First-principles data

r²SCAN+rVV10 run on (101)-oriented alpha-cristobalite SiO2 with 4.9 Q3 Si-OH surface sites per nm², band of the O-H stretch of OH bonded to Hf (the 2nd highest in wavenumber of 3 such; one mode per cell) at the reacting site before the step Hf-O-H* + TiCl4 → Hf-O-TiCl3* + HCl (earlier: HfCl4 binds at O-H and loses Cl as HCl, then H2O replaces the grafted group's Cl with OH, releasing HCl (three times)), 1.6 nm² supercell finished: mean length of the stretching bonds = 0.959 Å, Cartesian force constant between the bond's two atoms (along the bond) = 51.2 eV/Å²
rev-vdW-DF2 run on pristine Ir(111), band of the C-C stretch of CH bonded to two C and Ru (mixed with the bend of CH bonded to two C and Ru; the lower in wavenumber of 2 such; 5 modes per cell) at the reacting site after the step Ru(EtCp)2 → C14H17Ru* + H* (Ru(EtCp)2 dissociates at a C-H bond of an ethyl's CH3), 1.0 nm² supercell (remark: the product may have lower forms) finished: mean length of the stretching bonds = 1.435 Å
rev-vdW-DF2 run on bare monoclinic HfO2(-111), band of the antisymmetric Hf-O stretch of O bonded to three Hf and Mo (mixed with the Hf-F stretch of F bonded to Hf and Mo; one mode per cell) at the reacting site after the step MoF6 → MoF5* + F*, 1.3 nm² cell (remark: other bonds also changed, which the equation doesn't show; the product may have lower forms) finished: mean length of the stretching bonds = 2.253 Å
rev-vdW-DF2 run on a-InGaZnO4 with 6.9 surface OH sites per nm², band of the Ga-O stretch of O bonded to Ga and Si (the higher in wavenumber of 2 such; one mode per cell) at the reacting site after the step O-H* + O-Si(SiCl3)Cl2* → (O)2Si(SiCl3)Cl* + HCl (earlier: Si2Cl6 binds at O-H and loses Cl as HCl; SiCl3 = trichlorosilyl), 1.2 nm² supercell (remark: one small patch, and a learned potential made the glass; the product may have lower forms) finished: mean length of the stretching bonds = 1.828 Å
rev-vdW-DF2 run on pristine Mo(110), band of the W-C stretch of C bonded to O and W (mixed with the skeletal bend at C bonded to O and W; 2 modes per cell) at the reacting site after the step W(CO)6 → W(CO)5* + CO*, 1.1 nm² supercell (remark: the product may have lower forms) finished: mean length of the stretching bonds = 2.044 Å
rev-vdW-DF2 run on bare Al(111), band of the C-C stretch of CH bonded to two C (mixed with the bend of CH bonded to two C; the 3rd highest in wavenumber of 4 such; one mode per cell) at the reacting site after the step RuCp2 → Ru(C5H5)* + C5H5*, 1.1 nm² cell (remark: the product may have lower forms) finished: mean length of the stretching bonds = 1.423 Å
DFT (PBEsol) run on pristine Co(0001), band of the C-H stretch of CH bonded to two C and two Co (one mode per cell) at the reacting site after the step aniline → NHPh* + H* (aniline dissociates at a bond to H), 0.8 nm² supercell (remark: the product may have lower forms) finished: mean length of the stretching bonds = 1.118 Å
DFT (PBEsol) run on β-phase Si3N4 (10-10) surface with areal densities of 4.5 NH2/nm² and 4.5 NH/nm², band of the antisymmetric C-H stretch of CH3 bonded to Si (6 modes per cell) at the reacting site after the step N-H* + SiMe3(NMe2) → N-SiMe3* + HNMe2, 1.3 nm² supercell (remark: the product may have lower forms) finished: mean length of the stretching bonds = 1.104 Å
DFT (PBEsol) run on Si(100)-(2×1) surface made up of H–Si–Si–OH dimers with all OH groups on one side of the row, band of the antisymmetric Mo-O stretch of O bonded to Mo and Si (mixed with the Si-O stretch of O bonded to Mo and Si; one mode per cell) at the reacting site after the step O-H* + O-MoO2Cl* → (O)2MoO2* + HCl (earlier: MoO2Cl2 binds at O-H and loses Cl as HCl), 1.2 nm² supercell (remark: the product may have lower forms) finished: mean length of the stretching bonds = 1.884 Å
r²SCAN+rVV10 run on hydroxylated h-La2O3(0001) slab carrying 10.0 OH groups per nm², band of the antisymmetric La-O stretch of O bonded to Hf and three La (one mode per cell) at the reacting site after the step O-HfCl3* + H2O → O-HfCl2(OH)* + HCl (earlier: HfCl4 binds at O-H and loses Cl as HCl), 1.2 nm² supercell (remark: one of several forms of this termination; the product may have lower forms) finished: mean length of the stretching bonds = 2.474 Å, Cartesian force constant between the bond's two atoms (along the bond) = 1.3 eV/Å²
DFT (PBEsol) run on GaN(10-10), with one NH2 on each top Ga and one H on each top N, band of the N-H stretch of weakly hydrogen-bonded NH bonded to three Ga (one mode per cell) at the reacting site after the step N-H* + SiMe3(NMe2) → N-SiMe3* + HNMe2, 1.0 nm² cell (remark: another conformer than in r2SCAN+rVV10; the product may have lower forms) finished: mean length of the stretching bonds = 1.036 Å
DFT (PBEsol) run on zinc-blende ZnS(110) with 1 ML of H2S (one per surface Zn), one-third dissociated into SH and H, band of the symmetric S-H stretch of hydrogen-bonded SH2 bonded to Zn (one mode per cell) at the reacting site after the step S-H* + MoO2Cl2 → S-MoO2Cl* + HCl, 1.2 nm² supercell (remark: the product may have lower forms) finished: mean length of the stretching bonds = 1.400 Å
DFT (PBEsol) run on Ru(0001), with a quarter layer of O in hcp hollows (2×2), band of the antisymmetric Ru-C stretch of CH bonded to two C and Ru (mixed with the skeletal bend at CH bonded to two C and Ru; 2 modes per cell) at the reacting site after the step RuCp2 → Ru(C5H5)* + C5H5*, 1.0 nm² supercell (remark: the product may have lower forms) finished: mean length of the stretching bonds = 2.165 Å
r²SCAN+rVV10 run on Si0.5Ge0.5(100) with OH bonded to each dimer's Si and H bonded to its Ge, alternating from side to side along the dimer row, band of the Si-O stretch of OH bonded to Si (mixed with the bend of OH bonded to Si; motion of the slab's own bonds; 2 modes per cell) at the reacting site after the step O-H* + SiMe3(NMe2) → O-SiMe3* + HNMe2, 1.2 nm² supercell (remark: one random arrangement of the alloy; the product may have lower forms) finished: mean length of the stretching bonds = 1.657 Å, Cartesian force constant between the bond's two atoms (along the bond) = 24.4 eV/Å², share of the named motion in the band = 56 %
DFT (PBEsol) run on bare Ag(111), band of the symmetric Si-C stretch of CH3 bonded to Si (one mode per cell) at the reacting site after the step SiMe3(NMe2) → SiMe3* + NMe2*, 1.2 nm² cell (remark: the product may have lower forms) finished: mean length of the stretching bonds = 1.894 Å
r²SCAN+rVV10 run on hydroxylated α-Al2O3(1-102) surface with 4.1 terminal and 4.1 bridging OH groups per nm², band of the symmetric C-H stretch of CH3 bonded to Si (3 modes per cell) at the reacting site after the step O-H* + SiMe3(NMe2) → O-SiMe3* + HNMe2, 1.2 nm² supercell (remark: the product may have lower forms) finished: mean length of the stretching bonds = 1.096 Å, Cartesian force constant between the bond's two atoms (along the bond) = 29.5 eV/Å²
DFT (PBEsol) run on Ge(100)-(2×1) surface made up of H–Ge–Ge–SH dimers with all SH groups on one side of the row, band of the Ge-H stretch of GeH bonded to three Ge (one mode per cell) at the reacting site after the step S-H* + MoO2Cl2 → S-MoO2Cl* + HCl, 1.3 nm² supercell (remark: the product may have lower forms) finished: mean length of the stretching bonds = 1.546 Å
DFT (PBEsol) run on pristine Rh(111), band of the Al-C stretch of CH3 bonded to Al (mixed with the rock of CH3 bonded to Al; one mode per cell) at the reacting site before the step Cl* + AlMe2* → AlMe2Cl (earlier: AlMe2Cl monomer dissociates at its bond to Cl), 1.0 nm² supercell finished: mean length of the stretching bonds = 1.953 Å